Simulation summary

the Langmuir–Hinshelwood reaction PtCl2(CO)2* + H* → PtCl(CO)2* + HCl* on the Si termination of PtSi(011) (axis convention b < a < c) was studied in rev-vdW-DF2 (remark: further bonds break past the saddle), where its Pt-Cl bond length in the transition state (breaking bond) equals 3.04 Å, its Cl-H bond length in the transition state (forming bond) equals 1.55 Å, its absolute value of the transition-state imaginary frequency, frozen slab equals 656 cm^-1, its q_ads(TS), net Bader charge equals -1.22 e and its zero-point vibrational energy correction to the forward reaction barrier equals -0.11 eV.